Simulation summary

DFT (LDA) predicts that the (110) facet of Y₃AlN (Cmcm) (13.6 Å slab) (remark: doubtful: it includes the strain energy of another functional's geometry) has a surface energy of 1.36 J/m2.
DFT-r2SCAN gives the (11-20) facet of BaGaSnH (P3m1) (4.5 Å slab) a surface energy of 0.69 J/m2.